With PBEsol ΔSCF on HSE06 geometries, we obtain for an In atom (bonded to 4 O at 2.02 to 2.34 Å and 1 N at 2.17 Å; bonded to the added N; 2.2 Å into the amorphous In2O3 from the interface) at an O vacancy with 2 N in place of 2 O beside it (charge +3; spin moment 1 μB; 1.0 Å into the amorphous In2O3 from the interface) in a stack of amorphous HfO2/amorphous In2O3 heterostructure (remark: atoms' shifts narrowly missed their lab check; one small model of the interface; includes a wider rearrangement of the stack; an unsure alignment; atoms move off their sites; the defect has rebonded away from its first site) an In 3d core-level shift in the initial-state approximation, with respect to the same atom in the absence of the defect of 0.61 eV and a final-state (screening) contribution to the In 3d binding energy shift relative to the same atom in the defect-free structure of -0.37 eV.